Computed values

formula	symmetry	system	measured	theory	remark	result
V4AuSiC2	P-6m2	(11-20) surface, 4.4 Å film	-	hybrid DFT (HSE06)	-	work function Φ 4.05 eV
wurtzite aluminium arsenide	-	(11-20) surface, 18.0 Å film	AlAs (F-43m): ionisation energy = 6 eV	DFT (PBEsol)	-	ionisation energy 5.31 eV
tetragonal Mn1 P1 Sr1	P4/nmm, tetragonal	neutral oxygen interstitial defect, 24-atom cell	-	DFT (PBEsol)	-	maximum change in position of a host atom 0.229 Å
purple plague (AuAl2)	Fm-3m	-	-	MS-B86bl	-	average DOS within approximately ±0.4 eV of the Fermi level 0.293 states/eV per atom
Ni3In	P63/mmc	As substituting for Ni, 1 in 18	-	r2SCAN+rVV10	-	average DOS within approximately ±0.4 eV of the Fermi level 0.897 states/eV per atom; largest single-site spin moment (m_max) 0.000 μ_B
rhombohedral As2 Ni2 O8 Sr1	R-3, rhombohedral	neutral arsenic-on-nickel antisite defect, 52-atom cell, from the pure elements	-	SOGGA	doubtful: it includes the strain energy of another functional's geometry	formation enthalpy 1.33 eV
hexagonal Cu1 Ni1 Sr2	P6_3/mmc, hexagonal	-	-	hybrid DFT (HSE06)	doubtful: it includes the strain energy of another functional's geometry	formation enthalpy -0.04 eV atom⁻¹
SrFeO6I	P312	-	-	hybrid DFT (HSE06)	not the ground state; doubtful	directional harmonic mean hole mass ⟨1/mh*⟩⁻¹ 4.335 m₀
triclinic Ca1 La2 O4 Rh1 S2	P-1, triclinic	-	-	HISS	-	largest single-site spin moment (m_max) 0.731 μ_B
rhombohedral Ac1 Cu1 F6	R-3m, rhombohedral	-	-	DFT (PBEsol)	-	lowest zone-centre optic mode frequency (negative when imaginary) -56.22 cm⁻¹
rhombohedral ordered Sr0.5Ca0.5F	R-3m, rhombohedral	(10-10) surface, 11.8 Å film	-	DFT (r2SCAN)	-	work function Φ 2.71 eV
4H-barium ruthenium trioxide	P6_3/mmc, hexagonal	substitutional calcium impurity at the barium site (site 1 of 2), 1 in 8	-	DFT (PBEsol)	-	average DOS within approximately ±0.4 eV of the Fermi level 0.608 states/eV per atom
tetragonal Cu1 N2 P1	I-42d, tetragonal	substitutional platinum impurity at the copper site, 1 in 8	-	hybrid DFT (HSE06)	-	substitutional energy 2.66 eV
orthorhombic As4 B2 In3 P1	Imm2, orthorhombic	(100) surface, 7.6 Å film	-	DFT-LDA	-	work function Φ 4.59 eV
tetragonal dicobalt boride	I4/mcm, tetragonal	substitutional zinc impurity at the cobalt site, 1 in 16	-	PET-OMat-S (machine-learned potential)	-	substitutional energy 0.66 eV
orthorhombic Hf1 N5 Ti2 Zr2	Immm, orthorhombic	(001) surface, 15.6 Å film	-	DFT (PBEsol)	-	work function Φ 3.00 eV
monoclinic C4 Hf1 Mo2 N2 Ti3	C2, monoclinic	-	-	MACE-MPA-0 (machine-learned potential)	-	formation enthalpy -0.91 eV atom⁻¹
tetragonal ordered Zr0.25Ti0.75Au	P4mm, tetragonal	substitutional hafnium impurity at the zirconium site, 1 in 4	-	HSEsol	-	average DOS within approximately ±0.4 eV of the Fermi level 0.388 states/eV per atom
cubic Ru1 Sb1 Zr1	F-43m, cubic	substitutional lead impurity at the antimony site, 25% Pb	-	DFT (r2SCAN)	-	length of lattice vector a 6.343 Å; mean distance between the dopant and its 4 nearest neighbours 2.792 Å; relative change in volume per atom 1.351 %
tetragonal Hf5 Mn1 Rh4	P4/mmm, tetragonal	-	-	DFT (PBEsol)	-	bulk modulus B0 191 GPa
monoclinic Ca2 Pd6 Sb1	C2/m, monoclinic	substitutional cobalt impurity at the palladium site (10-fold site), 1 in 24	-	hybrid DFT (HSE06)	-	average DOS within approximately ±0.4 eV of the Fermi level 0.375 states/eV per atom; spin polarization ratio near the Fermi energy 0.78 %; total spin magnetic moment of the cell 2.186 μ_B; largest single-site spin moment (m_max) 2.377 μ_B
orthorhombic sodium tetrathioarsenate	Pmn2_1, orthorhombic	-	-	hybrid DFT (HSE06)	-	calculated energy gap 3.49 eV
CuSO3	C2/m	neutral Cu interstitial, 30-atom cell	-	HSE03	doubtful: the run may have ended in a false, metastable or unconverged electronic or spin state	calculated largest energy gap near the Fermi level 1.613 eV; calculated energy gap between occupied and unoccupied states 0.000 eV; total spin magnetic moment of the cell 0.001 μ_B; largest single-site spin moment (m_max) 0.649 μ_B
rhombohedral P1 S2 Zr2	R-3m, rhombohedral	-	-	HSE06+D3(BJ)	-	average DOS within approximately ±0.4 eV of the Fermi level 0.279 states/eV per atom
Hf3Zr3AuSb2	P-62m	(10-10) surface, 6.7 Å film	-	r2SCAN+SOC	doubtful: it includes the strain energy of another functional's geometry	E_surf 1.77 J/m²
tetragonal Al1 Ta8	I4/mmm, tetragonal	neutral tantalum vacancy (next to 2 Al and 12 Ta), 27-atom cell, Al-rich	-	PET-OMAD-S (machine-learned potential)	-	formation enthalpy 2.58 eV
YWN3	P21/m	Ca substituting for Y, 1 in 8	-	r2SCAN+D3(BJ)-ATM	-	calculated largest energy gap near the Fermi level 1.786 eV; calculated energy gap between occupied and unoccupied states 0.000 eV
tetragonal Al1 Ni2 Ru4 Si3 Ti2	I4mm, tetragonal	-	-	DFT-LDA	doubtful: it includes the strain energy of another functional's geometry	formation enthalpy -0.66 eV atom⁻¹
orthorhombic Cu1 Sc2 Y1	Cmcm, orthorhombic	(110) surface, 12.7 Å film	-	hybrid DFT (HSE06)	doubtful: it includes the strain energy of another functional's geometry	E_surf 1.45 J/m²
monoclinic S4 Sb6 Te5	C2/m, monoclinic	-	-	PET-MAD-S 1.6+D3(BJ) (machine-learned potential)	-	Voigt–Reuss–Hill shear modulus 16.68 GPa; Young's modulus E in the Hill approximation 42.53 GPa; ν_VRH 0.275
Ge4C	C2/m	-	-	PET-OMat-S (machine-learned potential)	-	Debye temperature from elastic constants 395.8 K
hexagonal As1 Ca2 Cu2 Sb1	P-6m2, hexagonal	neutral hydrogen interstitial defect, 24-atom cell, from the pure elements	-	PET-OMat-S (machine-learned potential)	-	formation enthalpy 0.26 eV